DFT results

| crystal | symmetry | functional | result |
|---|---|---|---|
| trigonal GaAsHCl | P3m1 | r2SCAN+rVV10 | heat of formation -0.58 eV/atom |
| triclinic Sc4Ti3O12 | P-1 | DFT (r2SCAN) | shear modulus G 84 GPa; modulus of elasticity 220 GPa |
| trigonal LiBaIrF6 | P-31c | DFT (r2SCAN) | mass density 5.37 g/cm³; energy above the convex hull of competing phases 72 meV/atom; cohesive energy Ec 4.58 eV/atom |
| hexagonal HfTaAs2(10-10) | P-6m2 | r2SCAN+rVV10 | surface energy γ 2.16 J m-2 |